Compound & Case & Theory & Remark & Work function [eV] \\
\hline
FeS & 2D form & r2SCAN meta-GGA & - & 4.9 \\
TiTe2 & sheet & HSE06 hybrid DFT & doubtful: this k-mesh is coarse for a metal & 4.8 \\
TiSnSSe3 & 2D form & HSEsol & doubtful: this k-mesh is coarse for a metal & 5.8 \\
RuOCl2 & 2D form, biaxial strain ε_∥ = +1% & GGA-PBEsol & - & 5.8 \\
Hf3SnS8 & 2D form & GGA-PBEsol & - & 6.6 \\
TiSSe & 2D form & HSEsol & doubtful: this k-mesh is coarse for a metal & 5.3 \\
PtMoSeTe3 & 2D form & r²SCAN+rVV10 & doubtful & 4.4 \\
GeAs2S2Te2 & 2D form & GGA-PBE & doubtful & 4.4 \\
MoReS2Se2 & 2D form, uniaxially strained in-plane by +4.5%, normal to a shortest lattice vector & GGA-PBEsol & doubtful & 4.9 \\
CuO & sheet & DFT-LDA & doubtful: a missing or small moment may come from starting with too little spin, or none & 5.5 \\
CoNbS4 & 2D form & DFT-LDA & - & 5.4 \\
MoReTe4 & 2D form & GGA-PBE & - & 4.4 \\
PdNb2Te6 & sheet, +0.75% biaxial strain in its plane & r2SCAN meta-GGA & - & 4.9 \\
C & sheet, +2% biaxial strain in its plane & revTPSS & - & 4.3 \\
MoReS4 & 2D form & r2SCAN meta-GGA & - & 4.6 \\
Hf2TaS2Se4 & sheet, +0.75% biaxial strain in its plane & GGA-PBEsol & - & 5.1 \\
Nb2SSe3 & 2D form & r2SCAN meta-GGA & doubtful & 5.7 \\
HfVS4 & 2D form & GGA-PBEsol & - & 5.8 \\
TaWS4 & 2D form & r2SCAN meta-GGA & - & 6.0 \\
HfSnSSe3 & 2D form & GGA-PBE & doubtful & 5.8 \\
GeSc2Te4 & 2D form & GGA-PBEsol & doubtful & 5.1 \\
TiSe2 & 2D form, biaxial strain ε_∥ = -0.5% & GGA-PBE & - & 5.3 \\
Fe2SeTe & sheet & r2SCAN meta-GGA & doubtful & 5.4 \\
ZrSnS2Se2 & 2D form, uniaxial strain ε_xx = +1%, x ∥ shortest lattice vector & GGA-PBE & doubtful & 6.2 \\
AgGaSSe & 2D form & r²SCAN+D3(BJ) & doubtful & 5.8 \\
Mg3CuCl8 & 2D form, biaxial strain ε_∥ = -0.8% & GGA-PBEsol & - & 7.1 \\
NbWTe4 & 2D form, biaxial strain ε_∥ = +3% & r2SCAN meta-GGA & - & 5.1 \\
VSe2 & 2D form, uniaxial strain ε_xx = +1%, x ∥ shortest lattice vector & GGA-PBE & not the ground state & 5.0 \\
ZrSnTe4 & 2D form & r2SCAN meta-GGA & - & 5.4 \\
Mo2ReS5Se & sheet & WC & doubtful & 4.4 \\
WS2 & 2D form & DFT-LDA & - & 5.9 \\
Ge3SSe5 & 2D form & GGA-PBE & doubtful & 5.7 \\